Calculated properties

Task: estimate the r2SCAN result for a hydroxyl's H at interstitial H (charge -1; with two electrons trapped on metals) in amorphous indium-gallium oxide (1:2 In:Ga) (remark: such values missed their lab check, which had only other elements; a learned potential made the glass; some sites may ionize in a larger cell; some sites aren't minima in HSE06; most sites include a lasting rearrangement of the glass; most sites are probably less stable than at charge +1).
Answer: size of the quadrupole coupling C_Q of ²H (mean over 33 sites) 0.234 MHz, size of the quadrupole coupling C_Q of ²H (lowest of 33 sites) 0.060 MHz, size of the quadrupole coupling C_Q of ²H (highest of 33 sites) 0.293 MHz, scatter (1σ) of the size of the quadrupole coupling C_Q of ²H (over 33 sites) 0.047 MHz, size of the quadrupole coupling C_Q of ²H (mean over the 6 sites where its O is bonded to 2 Ga) 0.207 MHz and size of the quadrupole coupling C_Q of ²H (mean over the 4 sites where its O is bonded to 2 In) 0.249 MHz